Calculated properties

## WMoN2 [Amm2]
r2SCAN results
near-Fermi-level density of states (DOS, window half-width ≈ 0.2 eV): 0.528 states/eV per atom

## MoRuNi2 [Pmm2]
MACE-MPA-0 (machine-learned potential) results
E_f: 0.0 eV atom⁻¹